Crystal; System; Theory; Remark; ΔV (top vacuum − bottom vacuum) [mV]
bilayer of boron phosphide on WSSe (S-W-Se from the bottom) in AbA Ac stacking; anion positions in capital letters, lowest plane first, strained to remove the lattice mismatch; optB86b-vdW; not checked against measurements; 791.5
HfSSe (Se/Hf/S, bottom to top) atop monolayer HfSe2, AbC CaB stacking; anion positions in capital letters, lowest plane first, strained to remove the lattice mismatch; HSE06-D3(BJ) on r²SCAN+rVV10 geometries; not checked against measurements; 67.5
a bilayer of SnSSe (Se-Sn-S from the bottom) on SnS2 in AbC BaC stacking; sites lettered from the bottom, anions in capitals, strained to a common lattice; HSE06-D3(BJ) on r²SCAN+rVV10 geometries; not checked against measurements; -290.6
ZrSSe (Se/Zr/S, bottom to top) atop monolayer ZrSe2, AbC BaC stacking; anion positions in capital letters, lowest plane first, strained to remove the lattice mismatch; HSE06-D3(BJ) on r²SCAN+rVV10 geometries; not checked against measurements; 14.6